Computed values

| Formula | Symmetry | Method | Result |
|---|---|---|---|
| tetragonal Pd3 Ti2 Zn1 | P4mm | r²SCAN | formation energy from the elements -0.6 eV atom⁻¹ |
| Na3Ag3CoCl8 | R-3m | r²SCAN+U | average spin moment ms per Co site including the moments it induces 3 Bohr magnetons |
| Ca2MgSi2O7 | P-421m | r²SCAN | 3p orbital population per Si atom (occupied states) 0.9; centroid of the occupied Si 3p PDOS (E_VBM = 0) -3.53 eV; 2p orbital population per O atom (occupied states) 5.3; centroid of the occupied O 2p PDOS (E_VBM = 0) -1.99 eV |
| orthorhombic Br4 Pb1 Rb2 | Pbam | r²SCAN+rVV10 | elastic tensor component C11 29.2 GPa; elastic tensor component C12 12.0 GPa; elastic tensor component C13 15.3 GPa; elastic tensor component C22 20.1 GPa; elastic tensor component C23 12.9 GPa; elastic tensor component C33 26.5 GPa |